First-principles data

- InP (F-43m) with Cl on 3.12% of the P sites (6.1×10²⁰ cm⁻³), periodic array of neutral dopants, at the undoped r2SCAN+rVV10 lattice, site symmetry m, no spin-orbit coupling: TASK on r2SCAN geometries (remark: not checked against measurements; the host is distorted throughout the cell; other states lie between the host-like edges) theoretical gap between the doped cell's filled and empty bands (at the sampled k-points) 1.576 eV
- MgZnO₂(Pmc21):Sn_Zn 12.5%, 2.6×10²¹ cm⁻³, ordered alloy, neutral dopants in a periodic supercell, undoped r2SCAN lattice parameters, without SOC: r2SCAN (remark: not checked against measurements; the host is distorted throughout the cell) theoretical gap between the doped cell's filled and empty bands (at the sampled k-points) 2.115 eV